According to r²SCAN+rVV10, the band of the rock of CH3 bonded to C (mixed with the C-C stretch of CH3 bonded to C; 2 modes per cell) at the reacting site before the step O-Ru(EtCp)* + N2H4 → O-Ru(NHNH2)* + EtCpH (earlier: Ru(EtCp)(dmpd) binds at O-H and loses dmpd as Hdmpd; dmpd = 2,4-dimethylpentadienyl) on low-cristobalite SiO2(101) (single-silanol coverage: 4.9 nm⁻²) (cell area 1.6 nm²) (remark: not checked against measurements) has a per-cell infrared absorption intensity for light polarized normal to the surface of 1.8 km/mol. According to PBEsol, the band of the bend of GeH bonded to three Si (2 modes per cell) at the reacting site before the step Cl* + H* → HCl(g) (at two neighbouring top atoms (Ge-Cl and Ge-H)) on Si(111) covered with hydrogen except at the reacting site (cell area 1.2 nm²) (remark: not checked against measurements) has a per-cell infrared absorption intensity for light polarized normal to the surface of 0.0 km/mol. At the r²SCAN+rVV10 level, the band of the N-H stretch of weakly hydrogen-bonded NH bonded to two Si (2 modes per cell) at the reacting site before the step N-H* + SiHCl3 → N-SiHCl2* + HCl on β-Si3N4(0001) functionalized with NH2 at 6.0/nm² and NH at 6.0/nm² (cell area 1.5 nm²) (remark: not checked against measurements) shows a per-cell infrared absorption intensity for light polarized normal to the surface of 22 km/mol.